formula; space group; case; functional; result; expt.
ordered Mg₀.₅Zn₀.₅O; Pm, monoclinic; -; DFT-PBEsol; E_form -2.10 eV/atom; -
cadmium rhodium selenide CdRh₂Se₄; C2/m, monoclinic; -; SevenNet-l3i5 (machine-learned potential); E_form -0.41 eV/atom; -
hexagonal La₂O₃; P-3m1, trigonal; +2% biaxial strain parallel to (11-20), zero out-of-plane strain; PBE0@PBE; computed lowest direct bandgap 6.573 eV; La2O3 (C-form, Ia-3): optical gap 5.6 eV (film, onset of strong absorption, UV absorption edge)
Se; Pm-3m; -; hybrid DFT (HSE06); computed electronic band gap 0.00 eV; Se (P3121): band gap 1.79 eV